DFT results

monoclinic CdS4Sn5Te2 (space group C2/m)
functional: B3LYP
calculated E_g: 0.92 eV

AlB2-type B2Ta (space group P6/mmm)
functional: HISS
calculated E_g: 0.00 eV
observed: band gap 0 eV (metallic, no gap)

(010)-oriented monoclinic Ag5Se6Sn surface (space group C2/m), 17.3-Å-thick slab
functional: r²SCAN
calculated E_g: 0.00 eV

(010)-oriented triclinic Ag5In2Sn2 surface (space group P-1), 15.2-Å-thick slab
functional: HISS
calculated E_g: 0.00 eV

(11-20)-oriented rhombohedral As4BGa4Sb surface (space group R3m), 3.9-Å-thick slab
functional: HISS
calculated E_g: 2.31 eV

MoMnAs, (110) film, about 8 Å thick (on the ordered crystal's own axes), with Cr for the outermost Mn
functional: r²SCAN
remark: doubtful
calculated E_g: 0.00 eV

(11-20)-oriented NiAs-type BaO surface, 11.2-Å-thick slab
functional: r²SCAN+rVV10
calculated E_g: 1.40 eV
observed: bulk BaO (Fm-3m): band gap 4.2 eV (single crystal)

(010)-oriented monoclinic As3BGa3N surface (space group Cm), 9.1-Å-thick slab
functional: mBEEF
calculated E_g: 0.89 eV